Simulation summary

Compound; Case; Method; Remark; Result
isolated system of one neutral silver atom and one neutral gold atom; lowest electronic state found, relative to the separate atoms; scalar-relativistic PBE0; not checked against measurements; "interaction potential at an internuclear distance of 0.4 Å 8228.0 eV; interaction potential at an internuclear distance of 0.45 Å 5722.6 eV; interaction potential at an internuclear distance of 0.5 Å 4103.7 eV; interaction potential at an internuclear distance of 0.6 Å 2262.4 eV; interaction potential at an internuclear distance of 0.7 Å 1300.1 eV; interaction potential at an internuclear distance of 0.8 Å 763.0 eV"
an isolated pair of neutral Cr and Bi atoms; lowest electronic state found, relative to the separate atoms; scalar-relativistic r2SCAN; "not checked against measurements; lacks spin-orbit coupling, which matters here"; "interaction potential at an internuclear distance of 1.1 Å 133.9 eV; interaction potential at an internuclear distance of 1.2 Å 89.60 eV; interaction potential at an internuclear distance of 1.3 Å 59.39 eV; interaction potential at an internuclear distance of 1.4 Å 39.67 eV; interaction potential at an internuclear distance of 1.5 Å 26.14 eV; interaction potential at an internuclear distance of 1.6 Å 17.15 eV"
isolated system of one neutral zinc atom and one neutral lead atom; lowest electronic state found, relative to the separate atoms; scalar-relativistic r2SCAN; not checked against measurements; "interaction potential at an internuclear distance of 0.35 Å 8568.7 eV; interaction potential at an internuclear distance of 0.4 Å 5892.5 eV; interaction potential at an internuclear distance of 0.45 Å 4172.3 eV; interaction potential at an internuclear distance of 0.5 Å 2991.6 eV; interaction potential at an internuclear distance of 0.6 Å 1577.1 eV; interaction potential at an internuclear distance of 0.7 Å 887.1 eV"
an isolated pair of neutral V and Os atoms; lowest electronic state found, relative to the separate atoms; scalar-relativistic LDA; "not checked against measurements; lacks spin-orbit coupling, which matters here"; "interaction potential at an internuclear distance of 1.6 Å -4.401 eV; interaction potential at an internuclear distance of 1.8 Å -6.876 eV"
isolated system of one neutral phosphorus atom and one neutral zirconium atom; lowest electronic state found, relative to the separate atoms; scalar-relativistic LDA; not checked against measurements; "interaction potential at an internuclear distance of 0.2 Å 10970.9 eV; interaction potential at an internuclear distance of 0.25 Å 6718.6 eV; interaction potential at an internuclear distance of 0.3 Å 4380.3 eV; interaction potential at an internuclear distance of 0.35 Å 3022.9 eV; interaction potential at an internuclear distance of 0.4 Å 2179.3 eV; interaction potential at an internuclear distance of 0.45 Å 1588.1 eV"
isolated system of one neutral cobalt atom and one neutral strontium atom; lowest electronic state found, relative to the separate atoms; scalar-relativistic CCSD(T); "not checked against measurements; less sure, as one determinant describes the pair poorly"; "interaction potential at an internuclear distance of 1.6 Å 5.308 eV; interaction potential at an internuclear distance of 1.8 Å 2.412 eV; interaction potential at an internuclear distance of 2 Å 1.258 eV"
isolated system of one neutral manganese atom and one neutral lutetium atom; lowest electronic state found, relative to the separate atoms; scalar-relativistic MP2; not checked against measurements; "interaction potential at an internuclear distance of 1.1 Å 66.08 eV; interaction potential at an internuclear distance of 2 Å 0.313 eV; interaction potential at an internuclear distance of 2.2 Å 1.566 eV"
isolated system of one neutral copper atom and one neutral bromine atom; lowest electronic state found, relative to the separate atoms; scalar-relativistic Hartree-Fock; not checked against measurements; "interaction potential at an internuclear distance of 1.2 Å 39.36 eV; interaction potential at an internuclear distance of 1.3 Å 24.57 eV; interaction potential at an internuclear distance of 1.4 Å 15.01 eV; interaction potential at an internuclear distance of 1.5 Å 8.732 eV; interaction potential at an internuclear distance of 1.6 Å 4.609 eV; interaction potential at an internuclear distance of 1.8 Å 0.182 eV"
isolated system of one neutral potassium atom and one neutral tellurium atom; lowest electronic state found, relative to the separate atoms; scalar-relativistic ωB97M-V; not checked against measurements; "interaction potential at an internuclear distance of 1.2 Å 84.78 eV; interaction potential at an internuclear distance of 1.3 Å 58.09 eV; interaction potential at an internuclear distance of 1.4 Å 39.80 eV; interaction potential at an internuclear distance of 1.5 Å 27.49 eV; interaction potential at an internuclear distance of 1.6 Å 19.18 eV; interaction potential at an internuclear distance of 1.8 Å 9.257 eV"
an isolated pair of neutral Br and Y atoms; lowest electronic state found, relative to the separate atoms; scalar-relativistic LDA; not checked against measurements; interaction potential at an internuclear distance of 2.2 Å -4.616 eV
isolated system of one neutral iodine atom and one neutral rhenium atom; lowest electronic state found, relative to the separate atoms; scalar-relativistic Hartree-Fock; not checked against measurements; "interaction potential at an internuclear distance of 0.9 Å 504.9 eV; interaction potential at an internuclear distance of 1 Å 325.4 eV; interaction potential at an internuclear distance of 1.1 Å 213.7 eV"
isolated system of one neutral tungsten atom and one neutral bismuth atom; lowest electronic state found, relative to the separate atoms; scalar-relativistic LDA; "not checked against measurements; lacks spin-orbit coupling, which matters here"; "interaction potential at an internuclear distance of 1.2 Å 148.1 eV; interaction potential at an internuclear distance of 1.3 Å 97.52 eV; interaction potential at an internuclear distance of 1.4 Å 64.00 eV; interaction potential at an internuclear distance of 1.5 Å 41.95 eV; interaction potential at an internuclear distance of 1.6 Å 26.61 eV; interaction potential at an internuclear distance of 1.8 Å 8.866 eV"